DFT results

Sn3 Sr1 Te4 (Pm) | r²SCAN+rVV10 | ρ 5.90 g/cm³ | energy above the lowest-energy combination of other phases 27 meV/atom | cohesive energy 3.49 eV/atom
Y2Mn2Si2C (C2/m) | r2SCAN | ρ 5.12 g/cm³ | energy above the lowest-energy combination of other phases -37 meV/atom | cohesive energy 5.18 eV/atom | electronic density of states at the Fermi level N(E_F) 0.46 per eV per atom
F6 Ge1 Ni1 (R-3) | r2SCAN | ρ 4.45 g/cm³ | energy above the lowest-energy combination of other phases -89 meV/atom | cohesive energy 4.24 eV/atom
Fe5 Ge1 (P-3m1) | r2SCAN | ρ 8.14 g/cm³ | energy above the lowest-energy combination of other phases 7 meV/atom | cohesive energy 4.59 eV/atom | electronic density of states at the Fermi level N(E_F) 0.59 per eV per atom
HgZn2Te3 (Cc) | r2SCAN | ρ 6.46 g/cm³ | energy above the lowest-energy combination of other phases 6 meV/atom | cohesive energy 2.14 eV/atom
Cd3 Na1 O4 (Cmmm) | r2SCAN | ρ 6.92 g/cm³ | energy above the lowest-energy combination of other phases 47 meV/atom | cohesive energy 3.15 eV/atom | electronic density of states at the Fermi level N(E_F) 0.51 per eV per atom
Fe2 Rh5 Si1 (P4/mmm) | r2SCAN | ρ 10.23 g/cm³ | energy above the lowest-energy combination of other phases 91 meV/atom | cohesive energy 5.47 eV/atom | electronic density of states at the Fermi level N(E_F) 0.83 per eV per atom
Bi2 O1 Sr4 (I4mm) | r2SCAN | ρ 5.85 g/cm³ | energy above the lowest-energy combination of other phases -66 meV/atom | cohesive energy 3.80 eV/atom
Ca1 Ni1 Sn3 (I4mm) | r2SCAN | ρ 6.36 g/cm³ | energy above the lowest-energy combination of other phases 54 meV/atom | cohesive energy 3.64 eV/atom | electronic density of states at the Fermi level N(E_F) 0.32 per eV per atom
Ba2CuTeO6 (C2/m) | r²SCAN+U | ρ 6.56 g/cm³ | energy above the lowest-energy combination of other phases -20 meV/atom
In3 Pt2 Sc3 (P-62m) | r2SCAN | ρ 8.92 g/cm³ | energy above the lowest-energy combination of other phases -30 meV/atom | cohesive energy 4.79 eV/atom | electronic density of states at the Fermi level N(E_F) 0.56 per eV per atom
Ir2 La6 Pt1 (P-31m) | r2SCAN | ρ 7.70 g/cm³ | energy above the lowest-energy combination of other phases 33 meV/atom | cohesive energy 5.56 eV/atom | electronic density of states at the Fermi level N(E_F) 0.75 per eV per atom
ordered CdTe0.8Se0.2 (P3m1) | r²SCAN+rVV10 | ρ 5.74 g/cm³ | energy above the lowest-energy combination of other phases 14 meV/atom | cohesive energy 2.48 eV/atom
beta-Zn2P2O7 (C2/m) | r2SCAN | ρ 4.28 g/cm³ | energy above the lowest-energy combination of other phases 10 meV/atom | cohesive energy 4.87 eV/atom [measured: Zn2P2O7 (α, C2/c): density 4.13 g/cm³ (single crystal, X-ray density, X-ray diffraction)]
karrooite (MgTi2O5) | r²SCAN+U | ρ 3.64 g/cm³ | energy above the lowest-energy combination of other phases -1 meV/atom [measured: density 3.66 g/cm³ (theoretical full density)]
Bi3InTa4O16 (P1) | r2SCAN | ρ 9.06 g/cm³ | cohesive energy 6.05 eV/atom
CrPTe3 (C2/m) | r²SCAN+rVV10 | ρ 5.65 g/cm³ | energy above the lowest-energy combination of other phases 84 meV/atom | cohesive energy 3.13 eV/atom
Ga1 Rh2 Ta1 (Fm-3m) | PBEsol | ρ 12.90 g/cm³ | energy above the lowest-energy combination of other phases 129 meV/atom | electronic density of states at the Fermi level N(E_F) 1.22 per eV per atom
Sr2RuTaO6 (P21/c) | r2SCAN | ρ 7.29 g/cm³ | energy above the lowest-energy combination of other phases 13 meV/atom | cohesive energy 6.24 eV/atom
Ge1 O1 Sc1 (P4/nmm) | r2SCAN | ρ 4.74 g/cm³ | energy above the lowest-energy combination of other phases 126 meV/atom | cohesive energy 5.80 eV/atom | electronic density of states at the Fermi level N(E_F) 0.19 per eV per atom
Mg16ZnAl12 (I-43m) | r2SCAN | ρ 2.28 g/cm³ | energy above the lowest-energy combination of other phases 32 meV/atom | cohesive energy 2.48 eV/atom | electronic density of states at the Fermi level N(E_F) 0.29 per eV per atom
La2 Ni2 Rh1 (Cmce) | r2SCAN | ρ 8.43 g/cm³ | energy above the lowest-energy combination of other phases 32 meV/atom | cohesive energy 4.98 eV/atom | electronic density of states at the Fermi level N(E_F) 0.54 per eV per atom
Th2Se3 (R-3m) | r²SCAN+rVV10 | ρ 7.77 g/cm³ | energy above the lowest-energy combination of other phases 158 meV/atom | cohesive energy 5.98 eV/atom | electronic density of states at the Fermi level N(E_F) 0.48 per eV per atom
F1 O1 Ti1 (P4/mmm) | rev-vdW-DF2 | ρ 4.27 g/cm³ | energy above the lowest-energy combination of other phases -13 meV/atom | electronic density of states at the Fermi level N(E_F) 0.43 per eV per atom [measured: F1 O1 Ti1 (rutile, P42/mnm): density 4.22 g/cm³ (X-ray density, X-ray cell)]